DFT results

Crystal; Symmetry; Case; Functional; Remark; Result
Ir(111)-(2×2)-O (θ = 1/4, fcc sites); -; "surface Ir atom (bonded to O and 9 Ir, and to N of the adsorbate; 1.0 Å below the adsorbate-free surface's top heavy atom) beside intact adsorbed NH2, coverage 0.98 per nm²"; r2SCAN on r2SCAN+rVV10 geometries; -; "ground-state partial charge on Ir from Bader analysis 0.38 e; final-state partial charge on Ir from Bader analysis, including the charge of the core hole 0.21 e"
beta-Si3N4; P63/m; O on N's site next to interstitial O, charge 0, spin 1/2, on the N site with 3 Si at a mean 1.73 Å, about Cs symmetry, nucleus: Si with 4 N at 1.73 to 1.77 Å, 2.49 Å from the atom with the most spin; DD-PBE0 on HSE06 geometries; the isotropic part lacks core polarization; "isotropic hyperfine interaction with the ²⁹Si nucleus -2.64 MHz; ²⁹Si anisotropic hyperfine parameter b (with A∥ = a + 2b) -0.58 MHz"
gas-phase dissociative electron attachment e⁻ + GeCl3(NEt2) → GeCl3 + NEt2⁻; -; -; B2GP-PLYP-D3(BJ)//ωB97X-D3(BJ); not checked against measurements; thermochemical reaction threshold ΔE(0 K) 2.48 eV
gaseous AlCl2; -; -; ωB97M-V//ωB97X-D3(BJ); -; ground-state spin multiplicity 2
orthorhombic germanium(II) selenide; -; Zr_Ge; DD-RSH-CAM; "a less sure level; less sure for a partly filled d or f shell"; "(+/2+) CTL above the VBM 0.59 eV; (+/2+) CTL below the CBM 0.71 eV; (0/+) CTL above the VBM 1.17 eV; donor ionization energy (0/+) 0.13 eV"
amorphous In-Ga-Zn-O (In:Ga:Zn = 2:2:1); -; "In atom (with a share of the trapped electrons; neighbours O at 2.17, 2.18, 2.23, 2.27 and 2.60 Å; nearest metal Ga at 2.61 Å; 3.3 Å from the defect) at interstitial H (charge -1; as a hydroxyl; nearest metals Ga at 2.3 Å, In at 2.6 Å, In at 2.7 Å, Ga at 2.7 Å and In at 2.9 Å)"; r2SCAN ΔSCF; "not checked against measurements; a learned potential made the glass; the structure isn't a minimum in HSE06; metals trap two of the electrons, and in HSE06 such forms are almost never as stable as charge +1; without the cell's charged background, about 0.2 eV higher per unit of positive charge"; indium 3d core-level binding energy minus its mean value in the film without defects -0.44 eV
the aqueous cleavage of the Si-Si bond of Si(SiH3)(OH)2-SiH3 (a cluster model of silicon) by HO2⁻ (keeping its O-O bond); -; 3 further explicit waters, etchant at 1 mol/L, associative path; r2SCAN-D4/SMD//B3LYP-D4; this method missed its lab check; "ΔG‡ at 25 °C (maximum rise in G from the reactants or any prior minimum) 37.5 kJ mol⁻¹; log10(k_Eyring/s⁻¹) per bond at 25 °C with 1 mol/L etchant 6.2"
cleavage by F⁻ in water of the Si–N bond of a corner Si(NH2)-NH unit in the silicon nitride cage cluster Si4(NH)6 with its remaining corners capped by H; -; 3 further explicit waters, etchant at 1 mol/L, associative path; ωB97M-V/SMD//B3LYP-D4; this method missed its lab check; "free energy of the pre-reaction complex with respect to the isolated reactants at 25 °C 29.6 kJ mol⁻¹; Gibbs free energy of the first transition state (Si-F bond formation) relative to the separated reactants at 25 °C 55.4 kJ mol⁻¹; Gibbs free energy of the first intermediate (adduct) relative to the separated reactants at 25 °C 37.3 kJ mol⁻¹; ΔG(separated reactants → TS2) at 25 °C (H transfer) 53.7 kJ mol⁻¹; second-intermediate free energy referenced to the free reactants (adduct, 25 °C) 43.5 kJ mol⁻¹; Int3 adduct free energy vs. free reactants (25 °C) 41.7 kJ mol⁻¹"